Formula; Symmetry; expt.; Theory; Remark; Result
Ca3SnF2; Cmcm; -; r2SCAN; -; "electronic permittivity 9.12; ionic permittivity 12.5; refractive index 3.02; birefringence 0.576; reflectance below the gap 0.253; electronic polarisability 23.9 Å³ per formula unit"
Sr2PdO3; Immm; -; r2SCAN; has imaginary modes; "electronic permittivity 5.07; refractive index 2.25; birefringence 0.296; reflectance below the gap 0.148; electronic polarisability 12.4 Å³ per formula unit; highest polar longitudinal frequency 724 cm-1"
Th3N4; R-3m; -; r2SCAN; -; "electronic permittivity 8.05; ionic permittivity 43.1; refractive index 2.84; birefringence 0.085; reflectance below the gap 0.229; electronic polarisability 19.9 Å³ per formula unit"
NaNbSe2; P6_3/mmc; -; HSE06; -; "electronic permittivity 11.6; refractive index 3.41; birefringence 1.384; reflectance below the gap 0.299; electronic polarisability 15.2 Å³ per formula unit"
Mg4P6N12Te; I-43m; -; HSE06; -; "electronic permittivity 3.80; refractive index 1.95; birefringence 0.000; reflectance below the gap 0.104; electronic polarisability 34.3 Å³ per formula unit"
SrAl2TeO6; C2/c; -; HSE06; -; "electronic permittivity 3.13; refractive index 1.77; birefringence 0.102; reflectance below the gap 0.077; electronic polarisability 13.8 Å³ per formula unit"
Sn2SeS3; Cm; -; r2SCAN and r2SCAN+rVV10; -; "electronic permittivity 7.27; ionic permittivity 6.67; refractive index 2.70; birefringence 0.465; reflectance below the gap 0.211; electronic polarisability 23.2 Å³ per formula unit"
In2TeO6; P321; -; r2SCAN; -; "electronic permittivity 4.01; ionic permittivity 7.43; refractive index 2.00; birefringence 0.050; reflectance below the gap 0.112; electronic polarisability 13.3 Å³ per formula unit"
YZn3P3; P6_3/mmc; -; HSE06; -; "electronic permittivity 10.7; refractive index 3.28; birefringence 0.061; reflectance below the gap 0.283; electronic polarisability 24.7 Å³ per formula unit"
Ca3C3Se; P-6m2; -; r2SCAN; -; "electronic permittivity 5.21; ionic permittivity 10.4; refractive index 2.28; birefringence 0.380; reflectance below the gap 0.153; electronic polarisability 18.5 Å³ per formula unit"
LaGaO3; Imma; -; r2SCAN; -; "electronic permittivity 4.65; ionic permittivity 23.2; refractive index 2.16; birefringence 0.052; reflectance below the gap 0.134; electronic polarisability 7.72 Å³ per formula unit"
brucite-type Cd(OH)2; -; refractive index = 1.7 (at 589 nm, along c); r2SCAN and r2SCAN+rVV10; -; "electronic permittivity 3.25; ionic permittivity 4.34; refractive index 1.80; birefringence 0.153; reflectance below the gap 0.082; electronic polarisability 4.97 Å³ per formula unit"